amorphous InGaZnO4 of low density (5.24 g/cm³), O atom (neighbours In at 2.09 Å (which has 4 O), In at 2.20 Å (6 O), In at 2.28 Å (5 O), In at 2.33 Å (6 O); 3.49 Å from the defect) at an O vacancy (charge +1; the missing O was bonded to 1 In, 1 Ga and 1 Zn; nearest metals Ga at 1.7 Å, In at 2.2 Å, Zn at 3.0 Å, Zn at 3.4 Å and Zn at 3.8 Å) | HSE06 on r2SCAN geometries (remark: a learned potential made the glass; this form is never the stable one in HSE06) | net s spin on the atom (in its PAW sphere) 0.003 electrons | net p spin on the atom (in its PAW sphere) 0.057 electrons